Calculated properties

CsTiSeS2 (space group P-1)
functional: GAM
remark: doubtful: it includes the strain energy of another functional's geometry
enthalpy of formation: -1.0 eV/atom

cubic Mg3Gd (space group #225)
functional: HSE06
remark: not the ground state
average DOS within approximately ±0.2 eV of the Fermi level: 0.353 states/eV per atom
spin polarization near E_F: 24.61 %
largest single-site spin moment (m_max): 7.252 Bohr magnetons

L12 Ni3Sn (space group #221), Nb dopant on a Sn site, 1 in 8
functional: r2SCAN+SOC
average DOS within approximately ±0.4 eV of the Fermi level: 0.607 states/eV per atom

Ti3RhPt2 (space group P4/mmm), (110) surface, 8.0 Å film
functional: r2SCAN
work function Φ: 4.1 eV

rock-salt InSe (space group #225)
functional: PBEsol
average DOS within approximately ±0.4 eV of the Fermi level: 0.448 states/eV per atom

trigonal Mg3Y3AuAgCu (space group #143), neutral Cu antisite on the Mg site, 27-atom cell
functional: PBEsol
average DOS within approximately ±0.4 eV of the Fermi level: 0.786 states/eV per atom

orthorhombic TaVMn (space group #74), neutral vacant Mn site, 36-atom cell, from the pure elements
functional: r2SCAN+rVV10
remark: doubtful: it includes the strain energy of another functional's geometry
formation energy E_f: 2.9 eV

monoclinic HgZn2Se3(010) surface (space group #9), 12.3 Å film
functional: r2SCAN+rVV10
calculated direct gap E_g,dir: 1.403 eV

rock-salt CdS, Er dopant on a Cd site, 1 in 16
functional: r2SCAN
remark: doubtful
total spin magnetic moment of the cell: 2.251 Bohr magnetons
largest single-site spin moment (m_max): 2.551 Bohr magnetons

monoclinic Ba2P7Br (space group #11), neutral P interstitial, 40-atom cell, from the pure elements
functional: vdW-DF2
remark: doubtful: it includes the strain energy of another functional's geometry
formation energy E_f: 2.5 eV

tetragonal Mg2CuInS4(100) surface (space group #121), 8.4 Å film
functional: r2SCAN
IP: 5.2 eV

TlBr (space group P63/mmc), (11-20) surface, 11.2 Å film
functional: r2SCAN
E_surf: 0.2 J m⁻²

Sc3PTe (space group P21/m), Br substituting for Te, 1 in 6
functional: r2SCAN
average DOS within approximately ±0.4 eV of the Fermi level: 0.753 states/eV per atom

tetragonal NbW(001) surface (space group #129), 19.4 Å film
functional: LDA
remark: doubtful: it includes the strain energy of another functional's geometry
E_surf: 3.3 J m⁻²

tetragonal Sc5Bi4Te (space group #87)
functional: PBEsol
min. optical phonon freq. at Γ (imag. as negative): 45.43 cm-1

tetragonal BaPt2Zn2(100) surface (space group #139), 8.6 Å film
functional: HSE06
work function Φ: 3.3 eV